Task: estimate the PBEsol ΔSCF on r2SCAN+rVV10 geometries result for an O atom (bonded to O and Si of the surface) of reacted atomic O (turned into HO2 (with OH from the slab, on Si)) on low quartz SiO2(10-10) with 7.6 vicinal hydroxyls per nm² (surface coverage 0.76 nm⁻²) (remark: not checked against measurements; other products may be lower; less sure, as electrons probably drifted into a level that the hole pulls down).
Answer: O 1s core-level shift with respect to O bound to 2 H atoms in gaseous H2O -0.49 eV

Task: estimate the binary-encounter-Bethe (BEB) theory on G0W0 levels//ωB97X-D3(BJ) result for gaseous Cu(NEt2) (name: (diethylamido)copper) (remark: not checked against measurements).
Answer: total electron-impact ionization cross section at 50 eV 17.9 Å², total electron-impact ionization cross section at 70 eV 19.1 Å², total electron-impact ionization cross section at 100 eV 18.9 Å², total electron-impact ionization cross section at 200 eV 15.8 Å², total electron-impact ionization cross section at 500 eV 9.86 Å² and total electron-impact ionization cross section at 1000 eV 6.18 Å²

Task: estimate the r²SCAN result for a Ga atom (neighbours O at 1.89, 1.89 and 1.91 Å; H at 1.56 Å; nearest metal Ga at 2.78 Å; 1.56 Å from the defect) at an O vacancy holding one H (charge 0; as H on metal; the missing O was bonded to 1 Ga and 2 Zn; nearest metals Ga at 1.7 Å, Zn at 2.8 Å, Zn at 2.8 Å, In at 3.0 Å and In at 3.6 Å) in amorphous InGaZnO4 of low density (4.75 g/cm³) (remark: a learned potential made the glass; this form is never the stable one in HSE06).
Answer: integrated s spin density within the atom's PAW sphere 0.001 electrons, p spin population ρp inside the atom's PAW sphere 0.002 electrons and l = 2 spin population in the atom's PAW augmentation sphere 0.001 electrons

Q: What does HSE06 on r2SCAN+rVV10 geometries give for monoclinic (P21/c) Hf0.5Zr0.5O2 with Eu on 12.5% of the cation sites and compensating vacancies on 3.12% of the O sites (stress-free, one quasi-random Hf14Zr14Eu4O62 cell) (remark: not checked against measurements)?
A: The energy relative to the polar orthorhombic Pca2_1 phase is -35.2 meV per formula unit.

Q: What does r2SCAN with half a core hole give for an O atom (of a hydroxyl; neighbours Ga at 1.87 Å (which has 4 O), Ga at 1.89 Å (5 O); H at 1.016 Å; 1.02 Å from the defect) at interstitial H (charge +1; as a hydroxyl; nearest metals Ga at 2.3 Å, Ga at 2.6 Å, In at 2.7 Å, Ga at 2.8 Å and In at 3.0 Å) in non-crystalline In–Ga–Zn oxide with [In]:[Ga]:[Zn] = 1:2:1 (remark: such values missed their lab check; a learned potential made the glass)?
A: The shift in the O K-edge absorption threshold with respect to the same atom without the defect is 1.68 eV and the O K-edge absorption centroid shift relative to the same atom without the defect is 1.37 eV.

Task: estimate the r2SCAN+rVV10 result for a surface Hf atom (bonded to 6 O; 1.5 Å below the adsorbate-free surface's top heavy atom) beside reacted Zr(NMe2)4 (turned into C8H26N4Zr (with H2 from the slab, on O)) on surface-hydroxylated m-HfO2(001) (7.6 OH_br/nm²) (surface coverage 0.95 nm⁻²) (remark: other products may be lower).
Answer: Hf-O bond length (min) 1.99 Å and length of the longest hafnium–oxygen bond 2.38 Å

Task: estimate the ωB97X-D3(BJ) result for the gas-phase protolysis Ga(CH3)3 + HN(CH3)2 → Ga(N(CH3)2)(CH3)2 + CH4.
Answer: r(Ga–C) of the reacting bond in the first reactant 1.97 Å, MBO(Ga–C) for the reacting bond in the first reactant 1.03, Ga partial charge in the first reactant (Hirshfeld scheme) 0.52 e, r(H-N) for the reacting bond of reactant 2 1.01 Å and H-N Mayer BO (reacting bond, reactant 2) 0.98

Q: What does r²SCAN give for interstitial sulfur (S_i) diffusion in Ir1 Si1 (Pnma, orthorhombic) (kick-out of Si by S, highest saddle for diffusion within the (100) plane, S coordinated by 3 Si + 2 Ir, host Si relaxed off lattice sites)?
A: The ħω_min of the three S normal modes (frozen host) is 31 meV, the ħω_2 of S in the frozen host (ω1 ≤ ω2 ≤ ω3) is 38 meV and the ħω_max of the three S modes (fixed host) is 56 meV.